Computed values

LAK on r2SCAN geometries run on a-InGaZnO4 obtained at a quenching rate of 270 K ps⁻¹, Zn atom (bonded to 5 O; 3.52 Å from the defect) at an O vacancy (charge 0; the missing O was bonded to 2 In and 2 Zn; nearest metals In at 1.4 Å, Zn at 2.0 Å, Zn at 2.0 Å, Zn at 3.3 Å and Ga at 3.3 Å) (remark: such values missed their lab check; a learned potential made the glass; the structure isn't a minimum in HSE06; includes a lasting rearrangement of the glass) finished: quadrupole coupling C_Q of ⁶⁷Zn = -16.3 MHz
LAK on r2SCAN geometries run on amorphous In-Zn oxide (In:Zn = 1:5), Zn atom (with a share of the trapped electrons; neighbours O at 1.98, 2.00 and 2.13 Å; nearest metal Zn at 2.56 Å; 1.74 Å from the defect) at an O vacancy (charge 0; the missing O was bonded to 4 Zn; nearest metals Zn at 1.7 Å, Zn at 1.9 Å, Zn at 2.1 Å, Zn at 2.8 Å and Zn at 2.9 Å) (remark: such values missed their lab check; a learned potential made the glass; it may ionize in a larger cell) finished: quadrupole coupling C_Q of ⁶⁷Zn = 10.9 MHz, field-gradient asymmetry η = 0.13
HSE06 on r2SCAN geometries run on amorphous In-Ga-Zn oxide (In:Ga:Zn = 3:1:1), Zn atom (bonded to 4 O at 1.88 to 2.07 Å), defect-free, quenched sample 2 (remark: such values missed their lab check; a learned potential made the glass) finished: quadrupole coupling C_Q of ⁶⁷Zn = 23.6 MHz
DFT-r2SCAN run on amorphous Ga-Zn-O with Ga:Zn = 1:2, Zn atom (bonded to 3 O; to 4 O without the defect; 2.49 Å from the defect) at an O vacancy (charge +2; the missing O was bonded to 1 Ga and 2 Zn; nearest metals Zn at 2.5 Å, Zn at 2.5 Å, Ga at 2.9 Å, Ga at 3.1 Å and Ga at 3.4 Å) (remark: such values missed their lab check; a learned potential made the glass; includes a lasting rearrangement of the glass) finished: quadrupole coupling C_Q of ⁶⁷Zn = 42.7 MHz, field-gradient asymmetry η = 0.35